Simulation summary

boron nitride [F-43m], Ru_{B}, BTE-RTA, T = 300 K, q = +1, n_def = 1e20 cm⁻³, carrier-phonon scattering not included / r2SCAN + T-matrix and Boltzmann transport (remark: this method missed its lab check on dopants that give free carriers; the defect's scattering is probably a little low) / phonon frequency at 50% cumulative lattice thermal conductivity 12 THz / phonon MFP Λ at κ_cum/κL = 50% 100 nm
titanium disilicide [Fddd], Vac_{Ti}, lattice parameters ordered a < b < c / PBEsol (remark: the same calculation in r2SCAN missed its lab check on diffusion in compounds) / a-axis diffusion barrier 3.83 eV / diffusion activation energy Q along the a axis, defect formation plus migration, stoichiometric composition at 300 °C 6.36 eV / migration energy along the b axis 3.83 eV / Qb (formation plus migration), stoichiometric composition at 300 °C 6.36 eV / migration energy along the c axis 3.83 eV / c-axis diffusion activation energy Q, E_f + Em, stoichiometric composition at 300 °C 6.36 eV
zinc and tungsten co-doped AlN, hexagonal BN-like polymorph with planarity enforced, 25% and 8.33% of cation sites respectively, zero pressure, one Al32Zn12W4N48 SQS / r2SCAN+rVV10 (remark: an electronic state is unsure) / effective coordination number of aluminum 4.3 / mean bond length around Al 1.937 Å / effective coordination number of tungsten 4.3 / mean bond length around W 1.940 Å / effective coordination number of zinc 4.4 / mean bond length around Zn 2.061 Å
H at an interstitial site in a-Ga2O3, sample average / HISS + transition-state theory with r2SCAN prefactors (remark: a learned potential made the glass; the activation energy is too high, to judge by measurements) / log10 D (cm²/s) at 100 °C, q = +1 -20.8 / log10 D (cm²/s) at 200 °C, q = +1 -16.7 / log10 D (cm²/s) at 300 °C, q = +1 -14.0 / log10 D (cm²/s) at 400 °C, q = +1 -12.1
reaction Hf(HN(CH3)2)(N(CH3)2)(NH)* → Hf(N(CH3)2)(NH)* + HN(CH3)2* on Hf/N-terminated HfN(100) / rev-vdW-DF2 (remark: this method puts whole depositions too far uphill; the program warned about an electronic state) / reaction energy at infinite separation of the adsorbed species -0.09 eV
CH3NH(ads) → CH3N(ads) + H(ads) on NiSi(111) with mixed Ni/Si termination / rev-vdW-DF2 (remark: this method missed its lab check) / reaction barrier measured from the adsorbed reactant 0.73 eV
amorphous Ta2O5 with 4.7 OH per nm², reaction [C5H7O2]* + HfCl4 → Cl* + [C5H7O2]HfCl3* at a full inhibitor layer of acetylacetone (enol) (bound by Hacac + OH* → C5H7O2* + H2O; 3.1 per nm²), less one molecule per cell,, 1.27 nm² cell, gas at 10 Pa / transition-state theory on rev-vdW-DF2//r2SCAN+rVV10 (remark: not checked against measurements; a higher saddle may lie on the way; from a constrained structure, not a true saddle; one patch of a glass that a learned potential made; the slab has a lower form; with estimated vibrations) / lg(k/s⁻¹) for the reaction starting from the adsorbed state, 250 °C -2.9
oxidative attack of aqueous HO2⁻ on the Ge–Si bond of the Ge(SiH3)(OH)2–SiH3 cluster model of SiGe, with 2 extra water molecules treated explicitly, 1 mol L⁻¹ etchant, oxidation via a multistep mechanism / B3LYP-D4/C-PCM (remark: this method missed its lab check; another path, with a much lower barrier, may be taken instead; ωB97M-V's barriers for Ge and SiGe are far above those from measured etch rates) / free-energy increase ΔG at 25 °C between the two states identified by ωB97M-V as setting the barrier 36.0 kJ mol⁻¹
a free-standing (001) film of 6 cation layers cut from monoclinic (P21/c) HfO2, with 1 H2O taken up on each face per 26 Å² cell / r2SCAN+rVV10 (remark: not checked against measurements) / average cation Bader charge in cation layer 1 from the surface (averaged over both surfaces) 2.63 e / average cation Bader charge in cation layer 2 from the surface (averaged over both surfaces) 2.65 e / average cation Bader charge in cation layer 3 from the surface (averaged over both surfaces) 2.65 e
(C5H5)Al(CH3CH(CH2)CH3)(a) → Al(CH3CH(CH2)CH3)(a) + C5H5(a) over Al/Sc-terminated Al3Sc(111) / harmonic transition-state theory on r2SCAN+rVV10//rev-vdW-DF2 (remark: the same calculation in rev-vdW-DF2 missed its lab check on barriers) / log10(kf/s⁻¹) at 200 °C 11.1 / log10(kf/s⁻¹) at 300 °C 11.4 / log10(kf/s⁻¹) at 400 °C 11.5 / log10 of the reverse reaction rate per site in s⁻¹ at unit coverages and 300 °C 2.8
amorphous oxide with a metal composition of In:Ga:Zn = 1:3:6, Ga atom (bonded to 5 O; 3.67 Å from the defect) at an O vacancy holding two H (charge 0; as two H on metals; the missing O was bonded to 1 In, 1 Ga and 2 Zn; nearest metals Ga at 1.8 Å, Zn at 1.8 Å, Zn at 2.5 Å, In at 2.9 Å and Zn at 3.5 Å) / r2SCAN (remark: not checked against measurements; a learned potential made the glass; includes a lasting rearrangement of the glass; with the core hole its sign may differ) / initial-state Ga 1s core-level shift (CLS) from the mean Ga binding energy in the defect-free film 0.20 eV / Ga 1s binding energy shift without final-state effects, relative to the same atom in the absence of the defect -0.31 eV
diamond cubic silicon, Rh_{Si}, +1 charge state, 1 × 10²⁰ defects per cm³, excluding phonon scattering by free carriers / PBEsol (partly with r2SCAN force constants) + T-matrix and Boltzmann transport (remark: the same calculation in r2SCAN missed its lab check on dopants that give free carriers; from a small supercell, whose images affect the defect strongly) / drop in κ_lat at T = 300 K 51 % / increase in inverse thermal conductivity at 300 K 8.0 m K/kW
IGZO [P2/m], Li_{Zn}–Vac_{O} complex, Ga and Zn ordered in rows, charge 0, spin 1/2, on the O site with 3 In and 1 Zn at a mean 2.12 Å, about Cs symmetry, nucleus: In with 6 O at 2.14 to 2.21 Å, 5.79 Å from the atom with the most spin / DD-PBE0 on HSE06 geometries (remark: this charge is never the stable one; the isotropic part lacks core polarization) / Fermi contact hyperfine parameter a of ¹¹⁵In 51.3 MHz / ¹¹⁵In dipolar hyperfine coupling T (A∥ = A_iso + 2T) 0.49 MHz
wurtzite Al0.75Sc0.25N with Y on 16.7% of the cation sites, (0001) film at +1% biaxial strain, one quasi-random Al28Sc12Y8N48 cell, uniform polarization reversal through the layered hexagonal structure / HSE06 on r2SCAN+rVV10 geometries (remark: not checked against measurements) / transition-state energy for polarization switching, relative to the initial polar state 181.1 meV per formula unit
a-TiO2 with an OH site density of 4.1 sites/nm², reaction MoCl5 → MoCl4* + Cl* at a full inhibitor layer of trimethoxy(propyl)silane (bound by Si(nPr)(OMe)3 + H* → SiC5H13O2* + CH4O; 2.0 per nm²), lateral cell area 1.46 nm², under 10 Pa of gas / transition-state theory on optB88-vdW//r2SCAN+rVV10 (remark: not checked against measurements; from a constrained structure, not a true saddle; one patch of a glass that a learned potential made; the true top may be higher; with estimated vibrations) / lg(k/s⁻¹) for the reaction starting from the adsorbed state, 400 °C 11.4 / log10 of the backward rate constant (s⁻¹) at 400 °C 8.2 / log10 of the forward turnover frequency in s⁻¹ at 400 °C, neglecting the reverse reaction 4.1
α-quartz silica, F_{O}–Vac_{Si} complex, defect charge -2, electron spin 1/2, point symmetry ~C1 / DD-PBE0 on HSE06 geometries (remark: HSE06, which gave the structure, may spread the hole too far) / N↑ − N↓ summed over all F atoms 0.00 electrons / N↑ − N↓ summed over all O atoms 0.99 electrons / N↑ − N↓ summed over all Si atoms 0.01 electrons
amorphous In-Ga-Zn oxide (In:Ga:Zn = 2:2:1), O atom (bonded to 1 In and 2 Ga; 3.00 Å from the defect) at interstitial H (charge -1; as H on metal; nearest metals Zn at 1.7 Å, Ga at 1.7 Å, Ga at 3.1 Å, Ga at 3.4 Å and Zn at 3.5 Å) / HSE06 on r2SCAN geometries (remark: such values missed their lab check; a learned potential made the glass; usually not the lowest form at this charge) / oxygen-17 quadrupolar coupling C_Q 5.58 MHz
vacuum-separated Hf0.5Zr0.5O2 (111) slab containing 5 cation layers and constructed from the monoclinic structure (space group P21/c), Hf and Zr ordered in alternating planes, 2 × (O → 2 F) per face per 49 Å² surface cell / r2SCAN+rVV10 (remark: not checked against measurements) / bulk-referenced out-of-plane strain between cation planes 1 and 2 (labeled from the higher-vacuum-level side) 0.3 % / bulk-referenced out-of-plane strain between cation planes 2 and 3 (labeled from the higher-vacuum-level side) 0.0 % / bulk-referenced out-of-plane strain between cation planes 3 and 4 (labeled from the higher-vacuum-level side) 0.0 % / bulk-referenced out-of-plane strain between cation planes 4 and 5 (labeled from the higher-vacuum-level side) 0.6 %
high-temperature LaIr2Si2, relaxed using the r2SCAN functional / r2SCAN+SOC + Boltzmann transport with a constant relaxation time (remark: the same calculation in r2SCAN missed its lab check on Hall coefficients for a constant mean free path; so anisotropic that a polycrystal's value can lie far from the mean) / low-field ordinary Hall constant at 295 K for a field applied along the a direction (positive if hole-like) 4.95 ×10⁻¹⁰ m³/C / ordinary weak-field Hall coefficient at 295 K with the field along the c axis (negative for electron-like carriers) -0.625 ×10⁻¹⁰ m³/C / direction-averaged ordinary low-field Hall coefficient RH at 295 K (negative for electrons) 3.09 ×10⁻¹⁰ m³/C
clean TiN(100), periodic surface cell, 0.71 nm² in area / RPBE//r2SCAN+rVV10 / work function 2.63 eV
amorphous oxide with a metal composition of In:Ga:Zn = 4:1:1, In atom (bonded to 4 O at 2.02 to 2.09 Å), pristine structure from quench run 4 / HSE06 on r2SCAN geometries (remark: such values missed their lab check, which had only other elements; a learned potential made the glass) / indium-115 quadrupolar coupling C_Q -158 MHz
Lu/Nb co-doped tetragonal HfO2 (P42/nmc) with 6.25% Lu and 6.25% Nb on the cation sites, zero pressure, one Hf28Lu2Nb2O64 SQS / LDA (remark: not checked against measurements) / pseudocubic lattice parameter, shortest axis 5.006 Å / pseudocubic lattice parameter bpc, with apc ≤ bpc ≤ cpc 5.023 Å / longest cell edge in the pseudocubic setting 5.097 Å
elementary step HCl(ads) → Cl(ads) + H(ads) on the Si-terminated (011) surface of MnP-type RhSi (axes b < a < c) / RPBE//rev-vdW-DF2 / reaction barrier measured from the adsorbed reactant 0.13 eV / apparent activation energy relative to the gas-phase reactant 0.14 eV
AlN (wurtzite), La content 16.7% of cation sites, biaxially strained (-3%) (0001) film, single Al40La8N48 SQS, coherent polarization reversal through the layered hexagonal phase / HSE06 on r2SCAN+rVV10 geometries (remark: not checked against measurements) / transition-state energy for polarization switching, relative to the initial polar state 491.8 meV per formula unit
hydrogenated amorphous silicon carbonitride (SiCN:H) with 39% H (modelled as Si36N22C28H54), one Kr atom, at one cell's lowest site, centred 2.71 Å from the nearest atom of the undisturbed glass, closest contact Kr to H 2.75 Å / r2SCAN+rVV10 (remark: not checked against measurements; the glass is a bond-switching model) / energy of solution from the gas phase (negative if energetically favourable) -0.26 eV / change in zero-point energy on dissolution 0.01 eV
Cu on Ru(0001)-supported pseudomorphic bilayer Re (one adatom) / transition-state theory on r2SCAN+rVV10 (remark: not checked against measurements; the added element's arrangement is assumed; only a scale, as the barrier is under 3 kT) / surface-diffusion hop rate per path, lowest-barrier direction, 400 °C 1.5e+11 s⁻¹
gas-phase dissociation CH2NHMe⁻ → CH2=NH + CH3⁻, parent molecule: methylaminomethyl radical / ωB97M-V//ωB97X-D3(BJ) (remark: not checked against measurements; more diffuse functions might bind the anion more; the ion is at best metastable) / reaction energy for dissociation at 0 K 0.32 eV
free pair of neutral zinc and gold atoms, lowest-energy state found, ratio of the interatomic potential to the unscreened nuclear repulsion / scalar-relativistic r2SCAN (remark: not checked against measurements) / screening function at an interatomic distance of 0.8 Å 0.0114 / screening function at an interatomic distance of 0.9 Å 0.00782 / screening function at an interatomic distance of 1 Å 0.00545 / screening function at an interatomic distance of 1.1 Å 0.00382 / screening function at an interatomic distance of 1.2 Å 0.00264 / screening function at an interatomic distance of 1.3 Å 0.00180
aqueous equilibrium [MoO3(OH)]⁻ + C6H5NO2 ⇌ [MoO3(C6H4NO2)(H2O)]⁻, ligand, in any protonation state: picolinate / PBE0-D3(BJ)/SMD//B3LYP-D4 with 12 explicit outer waters (remark: not checked against measurements, and ωB97M-V/SMD's mean absolute error on binding constants is 1.8 log units) / log_10 K (25 °C) -1.2
a-MoO3 with 4.1 OH/nm² (Mo native oxide model), tetrakis(dimethylamido)hafnium adsorbed on a full inhibitor layer of ethanol (bound by EtOH + OH* → C2H5O* + H2O; 3.4 per nm²), less one molecule per cell,, 1.46 nm² of surface per supercell / transition-state theory on rev-vdW-DF2//r2SCAN+rVV10 (remark: not checked against measurements; a structure isn't fully relaxed; its electronic state is in doubt; one patch of a glass that a learned potential made; with estimated vibrations) / Arrhenius Ea for molecular desorption at 250 °C 1.66 eV / lg(k_des/s⁻¹), molecular desorption, T = 150 °C 0.6 / lg(k_des/s⁻¹), molecular desorption, T = 250 °C 4.4 / lg(k_des/s⁻¹), molecular desorption, T = 350 °C 7.0
ZrCl4 on clean Cu(100), non-dissociative adsorption, θ = 0.99 nm⁻² / r2SCAN+rVV10 (remark: this method missed its lab check) / adsorption energy (negative if bound) -1.91 eV
bilayer SnS2 (antiparallel, AbC AcB stacking), in-plane lattice strained -2% along both axes, site letters run upward, cations lowercase and anions uppercase / rev-vdW-DF2 with spin-orbit coupling (remark: not checked against measurements) / VB maximum at 0.27 of the Γ-to-M segment (upper vacuum level set to zero) -6.727 eV / share of the VBM partial charge density in layer 1 from the bottom 57 % / share of the VBM partial charge density in layer 2 from the bottom 43 % / EC(M) − E_vac,top -5.443 eV / fraction of the CBM probability density in layer 1 from the bottom 38 % / fraction of the CBM probability density in layer 2 from the bottom 62 %